Calculated properties

At the RPBE//rev-vdW-DF2 level, Pt(CH2CHCH2)2* on Si-terminated PtSi(011) (b < a < c) at a preadsorbed H coverage of 2.5 nm⁻² (1.58 nm² surface supercell) (remark: the same calculation in rev-vdW-DF2 missed its lab check on clean surfaces) shows an adsorption energy E_ads (negative = bound) of -2.30 eV and a coverage-induced change in adsorption energy from the clean surface (positive if weaker) of 0.11 eV.
According to rev-vdW-DF2, NiCp(NO) adsorbed on Ni-terminated δ-Ni2Si(100) (axes b < a < c) precovered with 15.3 Si per nm² (1.05 nm² cell) (remark: this method missed its lab check on clean surfaces) has an adsorption energy E_ads (negative = bound) of -2.56 eV.
According to r2SCAN+rVV10//rev-vdW-DF2, Si2H6 on Si-terminated NiSi2(111) with 8.7 Cl atoms per nm² preadsorbed (1.15 nm² surface supercell) (remark: the same calculation in rev-vdW-DF2 missed its lab check on clean surfaces; the surface itself rearranges) has an adsorption energy E_ads (negative = bound) of -0.26 eV and a coverage-induced change in adsorption energy from the clean surface (positive if weaker) of 0.09 eV.
At the rev-vdW-DF2//r2SCAN+rVV10 level, Pt(MeCp)Me3 adsorbed on hydroxylated wurtzite ZnO(0001), with 5.6 bridging OH per nm² (molecular adsorbate, areal density 0.92 nm⁻²) (remark: not checked against measurements; partly dissociated, with a bond stretched by over 18%; the slab has an unscreened polarization field; a bond of the surface opens) shows an adsorption energy (negative if bound) of -1.09 eV.
At the RPBE//rev-vdW-DF2 level, SiH4 adsorbed on Rh(111) precovered with 1.3 hfac per nm² (1.57 nm² cell, hfac: hexafluoroacetylacetonate) (remark: the same calculation in rev-vdW-DF2 missed its lab check on clean surfaces; an adsorbed state may be short-lived; only a state on top of the layer, and a chemisorbed one may have been missed; it may split as it lands) shows an adsorption energy E_ads (negative = bound) of 0.08 eV.
According to RPBE//rev-vdW-DF2, Si2H6 on Si-terminated Mo3Si(110) with 14.8 F atoms per nm² preadsorbed (1.35 nm² surface supercell) (remark: the same calculation in rev-vdW-DF2 missed its lab check on clean surfaces; the surface itself rearranges; the layer rearranges into a lower form than its reference; it may split as it lands; may include a further rebuilding of the surface) has an adsorption energy E_ads (negative = bound) of 0.19 eV.
According to RPBE//rev-vdW-DF2, Mo(acac)3 adsorbed on Mo(110) precovered with 9.1 H per nm² (1.75 nm² cell, acac: acetylacetonate) (remark: the same calculation in rev-vdW-DF2 missed its lab check on clean surfaces) has an adsorption energy E_ads (negative = bound) of -0.61 eV and a coverage-induced change in adsorption energy from the clean surface (positive if weaker) of 1.38 eV.
At the r2SCAN+rVV10//rev-vdW-DF2 level, Si2H6 adsorbed on Si-terminated CoSi2(111) precovered with 2.7 Me-amd per nm² (1.49 nm² cell, Me-amd: N,N'-dimethylacetamidinate) (remark: the same calculation in rev-vdW-DF2 missed its lab check on clean surfaces; the layer has a lower arrangement that the search missed) shows an adsorption energy E_ads (negative = bound) of -0.45 eV.
According to rev-vdW-DF2//r2SCAN+rVV10, XeF2 precursor or reactant on an unpassivated monoclinic HfO2(001) surface (molecular adsorbate, areal density 0.95 nm⁻²) (remark: not checked against measurements; the surface is metastable, as it has a lower form; at best metastable, as a reacted form is lower in r2SCAN+rVV10) has an adsorption energy (negative if bound) of -0.76 eV.
At the optB88-vdW//rev-vdW-DF2 level, SiCl4 adsorbed on Si-terminated tetragonal WSi2(112) precovered with 2.4 O per nm² (1.24 nm² cell) (remark: the same calculation in rev-vdW-DF2 missed its lab check on clean surfaces; the layer rearranges into a lower form than its reference) shows an adsorption energy E_ads (negative = bound) of -0.56 eV and a coverage-induced change in adsorption energy from the clean surface (positive if weaker) of -0.04 eV.
According to r2SCAN+rVV10, SiH3(NMe2) adsorbed on β-Si3N4(0001) with 6.0 Si-H and 6.0 NH per nm² (coverage 0.67 per nm², intact) (remark: not checked against measurements) has an adsorption energy (negative if bound) of -0.48 eV.
At the optB88-vdW//rev-vdW-DF2 level, Ru(acac)2(CO)2 adsorbed on Ru(10-15) precovered with 4.1 CH3 per nm² (1.69 nm² cell, acac: acetylacetonate) (remark: the same calculation in rev-vdW-DF2 missed its lab check on clean surfaces) shows an adsorption energy E_ads (negative = bound) of -2.54 eV.